DFT results

| Crystal | Symmetry | Method | Remark | Mean electronic relative permittivity | Long-wavelength refractive index (mean over directions) | lab value |
|---|---|---|---|---|---|---|
| CaSiPAs | I212121, #24 | GGA-PBEsol | doubtful | 11.02 | 3.320 | - |
| β-Al2TiO5 | Cmcm | AK13 | - | 3.775 | 1.943 | refractive index = 1.98 (orthorhombic, at 589 nm, least principal value) |